{"compound": "ZnSiN2 (zinc silicon nitride)", "space_group": "R3m, no. 160", "method": "DFT (PBE)", "ΘD (elastic) [K]": 657.8}
{"compound": "ordered Sr0.5Ca0.5O", "space_group": "Pnma, no. 62", "method": "rigid-ion Morse (force field)", "ΘD (elastic) [K]": 371.3}
{"compound": "Sc4AsN3", "space_group": "Cm", "method": "DFT-LDA", "ΘD (elastic) [K]": 381.0}
{"compound": "marcasite-type osmium diphosphide", "method": "DFT (PBE)", "ΘD (elastic) [K]": 547.2}
{"compound": "ordered Ba0.5Sr0.5HfO3", "space_group": "P4/mmm, no. 123", "method": "DFT (PBEsol)", "ΘD (elastic) [K]": 498.3}
{"compound": "cadmium indium vanadium oxide (Cd2InVO6)", "space_group": "C2/m, no. 12", "method": "DFT (PBEsol)", "ΘD (elastic) [K]": 449.6}
{"compound": "AgCu3O2", "space_group": "R-3m", "method": "DFT (PBEsol)", "ΘD (elastic) [K]": 178.9}
{"compound": "Sc2GeSiO7", "space_group": "Cm, no. 8", "method": "DFT (PBE)", "ΘD (elastic) [K]": 578.8}
{"compound": "barium lead zirconium oxide (BaPbZr2O6)", "space_group": "Pmm2, no. 25", "method": "DFT (PBEsol)", "ΘD (elastic) [K]": 433.3}
{"compound": "hcp gold", "method": "MACE-MPA-0 (machine-learned potential)", "ΘD (elastic) [K]": 145.2, "lab value": "Au (fcc, Fm-3m): Debye temperature = 165 K (0 K, calorimetric)"}
{"compound": "ordered Ge0.125Si0.875", "space_group": "Pm, no. 6", "method": "PET-OMAD-S (machine-learned potential)", "ΘD (elastic) [K]": 506.7}
{"compound": "Ga3Sb2As", "space_group": "Imm2", "method": "DFT (PBEsol)", "ΘD (elastic) [K]": 273.6}
{"compound": "ordered Sn0.125Si0.875C", "space_group": "Pm, no. 6", "method": "PET-OMAD-S (machine-learned potential)", "ΘD (elastic) [K]": 922.3}
{"compound": "Pb2AlTaO6", "space_group": "P4/mmm", "method": "DFT (PBEsol)", "ΘD (elastic) [K]": 481.7}
{"compound": "ordered Si0.5Ge0.5", "space_group": "P3m1, no. 156", "method": "r2SCAN meta-GGA", "ΘD (elastic) [K]": 474.9}
{"compound": "Li2TeO3", "space_group": "Cc", "method": "DFT-LDA", "ΘD (elastic) [K]": 355.1}